Calculated properties

compound & symmetry & system & functional & remark & result \\
\hline
Ag$_8$MnAl$_7$Te$_{16}$ & I-4 & - & HSEsol & - & calculated band gap 0.00 eV \\
Ag$_{24}$NbSb$_7$S$_{32}$ & Cm & - & r²SCANh & - & calculated band gap 1.42 eV \\
YWC$_2$ & Pnma & - & r2SCAN & - & formation energy -0.38 eV per atom \\
Al$_2$GeO$_5$ & Cmcm & - & r2SCAN & - & volume 9.8 Å³ per atom \\
delafossite KCeS$_2$ & - & - & r2SCAN & - & bulk modulus 41 GPa \\
zinc-blende magnesium selenide & - & - & r²SCAN+rVV10 & - & static permittivity behind the polarons 6.6; mean energy of the longitudinal polar phonons 43 meV \\
Hf$_8$Sn$_7$O$_{28}$(CO$_4$) & Fmmm & (0 1 0) surface & r2SCAN & perhaps lowered by a distortion & surface energy 0.62 J/m² \\
DyPdAuSi$_2$(1 0 1) slab & I-4m2 & - & r2SCAN & - & surface energy 1.46 J/m² \\
Mg2ZnS3 & Cc & - & r2SCAN & - & formation energy -1.41 eV per atom \\
LiPt$_7$ & Fm-3m & - & r2SCAN & - & density 19.24 g/cm³; energy above competing phases -36 meV/atom; cohesive energy 5.42 eV/atom; states at Fermi level 1.10 per eV per atom \\
Ba$_8$Zr$_7$TiO$_{24}$ & Pm-3m & - & r²SCAN0 & - & calculated band gap 5.39 eV \\
Ga$_4$V$_2$O$_9$(01-12) slab & P-3c1 & - & r²SCAN+U & - & surface energy 1.40 J/m² \\
Ca2Pd3Au & R-3m & - & r2SCAN & - & shear modulus 41 GPa; Young's modulus 109 GPa \\
Cu$_3$InTe$_4$ & P-4m2 & neutral vacancy on the Te sublattice, Te-rich limit & r²SCAN+rVV10 & - & formation energy 1.80 eV \\
ThCr$_2$Ge$_2$C(0 0 1) slab & P4/mmm & - & r²SCAN+rVV10 & - & surface energy 1.72 J/m² \\
RbLaS4 & P4/nbm & - & r²SCAN+rVV10 & - & binding energy of a hydrogen-like acceptor 249.9 meV; orbital radius of a hydrogen-like acceptor 3.4 Å; binding energy of a hydrogen-like donor 203.9 meV; orbital radius of a hydrogen-like donor 4.2 Å; static permittivity that screens a point charge 8.6 \\